First-principles data

When IrPt on top of amorphous HfO2 is calculated with r2SCAN (remark: a learned potential made the glass), the vacuum work function of the electrode cleaved from the insulator is 5.28 eV and the work of separation W_sep without relaxation is 1.60 J/m^2. When the Ni3Sn4(001) (C2/m)/BaZrO3(100) (Pm-3m) interface, fit 2 is calculated with r2SCAN+rVV10 with HSE06 band edges (remark: this method failed a lab check: a barrier's change between two metals on one substrate), the n-type SBH is 1.19 eV and the p-type SBH is 3.49 eV. We ran r2SCAN on ordered Mg0.5Zn0.5Be3O4 (I-4m2) and found that its calculated electronic band gap is 5.62 eV. We ran r2SCAN+rVV10 with HSE06 band edges on I41/a CaWO4(101) on C2/m In2Ge2O7(010) and found that its VBM of the film relative to the substrate is 1.20 eV and its CBM of the film relative to the substrate is 2.90 eV. When the MgPdF6(0001) (R-3)/MoTe2(0001) (P63/mmc) interface is calculated with r2SCAN+rVV10, the ideal work of separation is 0.573 J/m^2, the shortest interatomic distance across the interface is 2.97 Å and the interface dipole is 3.28 eV. When the VN(100) (Fm-3m)/FePd(001) (P4/mmm) interface is calculated with r2SCAN+rVV10, the shortest interatomic distance across the interface is 1.89 Å and the contact potential V_c is -0.905 eV. When LuBO3 (P31) is calculated with r2SCAN, the G is 93 GPa and the Young's modulus (Y) is 236 GPa. When orthorhombic MgGeN2 (Pna21) is calculated with r2SCAN+rVV10, the magnetic moment is 0.00 μB/atom.